Calculated properties

## amorphous gallium zinc oxide (5:1 Ga:Zn) with one O replaced by Cl, charge +1, as a chloride ion, with Cl bonded to Ga at 2.16 Å, Ga at 2.30 Å
DFT-r2SCAN results
remark: a learned potential made the glass
largest harmonic vibrational wavenumber with only the defect atoms free to move: 350 cm⁻¹
Bader charge of that Cl: -0.55 e

## chlorine substituting for oxygen in amorphous indium gallium zinc oxide (In:Ga:Zn = 5:1:6), charge -1, as a chloride ion, with two electrons trapped near it, with Cl bonded to Zn at 2.36 Å, In at 2.64 Å
DFT-r2SCAN results
remark: a learned potential made the glass; the ion has left its site, so it's more like an interstitial near a neutral vacancy; in a larger cell the conduction band may take its electrons
largest harmonic vibrational wavenumber with only the defect atoms free to move: 244 cm⁻¹
Bader charge of that Cl: -0.69 e